Calculated properties

Q: What does r2SCAN+D3(BJ) give for Sc3VO4Br4 (Fmm2) (at 1.5 GPa)?
A: The net magnetization is 0.17 Bohr magnetons per atom.

Task: estimate the r²SCAN result for Al₈CuAgW₂ (#149).
Answer: cell length a 4.957 Å, lattice parameter c 8.552 Å, mass density 6.887 g/cm³ and mean distance to the closest neighbouring atom 2.670 Å